DFT (PBEsol) predicts that NiSiP2 in P3m1, no. 156 has an elastic stiffness coefficient c13 of 75.20 GPa, an elastic stiffness coefficient c33 of 267.2 GPa, an elastic stiffness coefficient c44 of 39.90 GPa, a ν (Hill average) of 0.318, an isotropic aggregate VP of 6.887 km/s and a shear sound speed (polycrystalline) of 3.558 km/s. optPBE-vdW predicts that Sn substituting for In in TiAl3-type Pd3In in I4/mmm (1 in 8) (remark: doubtful: it includes the strain energy of another functional's geometry) has a ΔE_sub of -0.15 eV.